Simulation summary

| Formula | Space group | System | Theory | Remark | Result |
|---|---|---|---|---|---|
| monoclinic HfO2 | P21/c | interstitial Hf, net spin 0 μB at charge +4 and 1 μB at charge +3 | DFT (r2SCAN) | from an extrapolated curve; such barriers missed their lab check, and real ones can be far lower | classical activation energy for electron capture at charge +4, from the CC diagram 0.62 eV |
| beta-silicon nitride | - | sulfur-for-nitrogen substitution (S_N), 3-fold Si-coordinated N site, mean distance 1.74 Å, total magnetic moment 0 μB for q = -1 and 1 μB for q = -2, metastable configuration for q = -1 | DFT (r2SCAN) | it has rearranged away from the named sites; one charge is never the lowest (negative U); from an extrapolated curve; such barriers missed their lab check, and real ones can be far lower | classical activation energy for electron capture at charge -1, from the CC diagram 0.00 eV |